Simulation summary

Within DFT-PBE, tetragonal HfGeO4 in #115 (remark: doubtful: the cell is unstable against strain in DFT) is found to have an elastic constant C11 of 238.9 GPa, an elastic constant C12 of 259.6 GPa, an elastic constant C13 of 72.81 GPa, an elastic constant C33 of 179.0 GPa and an elastic constant C44 of -665.0 GPa.
Within GFN1-xTB (tight binding), Pt is found to have an elastic constant C11 of 197.6 GPa, an elastic constant C12 of 192.3 GPa and an elastic constant C44 of -33.40 GPa. Experimentally, it has a C11 of 347 GPa (fcc), a C12 of 250.7 GPa (cubic, single crystal) and a C44 of 76.5 GPa (single crystal, 300 K).